{"compound": "beta-NaFeO2-type ZnGeN2", "system": "(010) surface", "method": "HSE06, as a correction to r²SCAN+rVV10", "ionisation energy by HSE06 at the most stable face [eV]": 6.80, "electron affinity by HSE06 [eV]": 3.50}
{"compound": "chalcopyrite MgGeP2", "system": "(110) surface", "method": "HSE06, as a correction to r²SCAN+rVV10", "ionisation energy by HSE06 at the most stable face [eV]": 5.73, "electron affinity by HSE06 [eV]": 3.74}
{"compound": "ordered ZnTe0.5Se0.5", "space_group": "P-4m2", "system": "(100) surface", "method": "HSE06, as a correction to r²SCAN+rVV10", "ionisation energy by HSE06 at the most stable face [eV]": 5.78, "electron affinity by HSE06 [eV]": 3.74}
{"compound": "GeAs4Te7", "space_group": "P-3m1", "system": "(0001) surface", "method": "HSE06, as a correction to r²SCAN+rVV10", "ionisation energy by HSE06 at the most stable face [eV]": 4.69, "electron affinity by HSE06 [eV]": 4.29}
{"compound": "Cu2CdSiS4", "space_group": "Pc", "system": "(010) surface", "method": "HSE06, as a correction to r²SCAN+rVV10", "ionisation energy by HSE06 at the most stable face [eV]": 5.85, "electron affinity by HSE06 [eV]": 3.31}
{"compound": "CuGa2AsSe2", "space_group": "Cm", "system": "(51-2) surface", "method": "HSE06, as a correction to r²SCAN+rVV10", "ionisation energy by HSE06 at the most stable face [eV]": 5.33, "electron affinity by HSE06 [eV]": 4.05}
{"compound": "Ag2GeSe2S", "space_group": "Cmc21", "system": "(100) surface", "method": "HSE06, as a correction to r²SCAN+rVV10", "ionisation energy by HSE06 at the most stable face [eV]": 5.72, "electron affinity by HSE06 [eV]": 4.55}
{"compound": "SrCaSi", "space_group": "Pnma", "system": "(001) surface", "method": "HSE06, as a correction to r²SCAN+rVV10", "remark": "about 0.4 eV more on a face of like energy", "ionisation energy by HSE06 at the most stable face [eV]": 2.55, "electron affinity by HSE06 [eV]": 1.72}